Li6FeV3(PO4)6 in P1, no. 1
functional: r²SCAN+U
site-resolved magnetic moment (Fe): -4.04 μB

PaPu6O12 in R-3, no. 148
functional: r²SCAN+U
site-resolved magnetic moment (Pa): 0.06 μB

V2NiPt6 in Fmmm, no. 69
functional: r2SCAN meta-GGA
site-resolved magnetic moment (V): 1.13 μB
site-resolved magnetic moment (Ni): 0.39 μB

Na6CrH8 in Fm-3m, no. 225
functional: r2SCAN meta-GGA
site-resolved magnetic moment (Cr): 2.46 μB

Sc2Co2In in Cmmm, no. 65
functional: r2SCAN meta-GGA
site-resolved magnetic moment (Sc): -0.20 μB
site-resolved magnetic moment (Co): 1.35 μB

Cr3Mn in P4/mmm, no. 123
functional: r2SCAN meta-GGA
site-resolved magnetic moment (Mn): 3.55 μB

CsZnBe2F8 in R-3, no. 148
functional: r2SCAN meta-GGA
site-resolved magnetic moment (Zn): 0.23 μB

PaPuO4 in I41/amd, no. 141
functional: r2SCAN meta-GGA
site-resolved magnetic moment (Pa): 0.17 μB
site-resolved magnetic moment (Pu): 4.30 μB